clean molybdenum (110) surface, reaction [C4H9S]* + TaCl5 → Cl* + [C4H9S]TaCl4 at a full inhibitor layer of butanethiol (bound by BuSH → C4H9S* + ½ H2; 5.9 per nm²), 1.54 nm² cell by r2SCAN+rVV10 (remark: an inhibitor lifts off the surface, over an unknown barrier; includes a rearrangement of the surface) → length of the reacting Ta–S bond in the transition-state structure 2.46 Å, length of the reacting Ta–Cl bond in the transition-state structure 3.14 Å, length of the reacting Cl–Mo bond in the transition-state structure 3.78 Å